Computed values

orthorhombic P [Amm2] (-2% biaxial strain in the (001) plane) was studied in revPBE0, where its calculated Eg equals 2.16 eV. Measurements on unstrained P (black phosphorus) find a band gap of 0.3 eV (layered).
Within QSGW, cubic Na3TeF [Pm-3m] (at 4 GPa) is found to have a calculated Eg of 5.44 eV.
TaCu3 [P-6m2] was studied in HSE06, where its calculated Eg equals 0.00 eV.
Within rSCAN, tetragonal CaSiAs2 [I-42d] is found to have a calculated Eg of 1.24 eV.
3R-CuInO2 (+1.2% shear strain between [11-20] and [1-100]) was studied in HSE06, where its calculated Eg equals 1.70 eV.
hexagonal yttrium zirconium boride YZrB4 [P6/mmm] was studied in r2SCAN, where its calculated Eg equals 0.00 eV.
monoclinic scandium gallium gold oxide ScGaAu2O6 [P2/m] was studied in HSE06, where its calculated Eg equals 2.61 eV.
rhombohedral Sc2Co3Ga intermetallic [R-3m] (-1% uniaxial strain along [1-100]) was studied in TASK, where its calculated Eg equals 0.00 eV.
Within evGW@r2SCAN, BaHfBi2O8 [C2/m] is found to have a calculated Eg of 2.46 eV.
Within PBEsol, tetragonal cobalt aluminum gallium germanide Co4Al3GaGe4 [I4mm] is found to have a calculated Eg of 0.00 eV.
tetragonal CdZn4S4Se [I-4m2] was studied in HSE06, where its calculated Eg equals 2.71 eV.
Within PBEsol, Ba2SrPd6Sn3 [C2/m] is found to have a calculated Eg of 0.00 eV.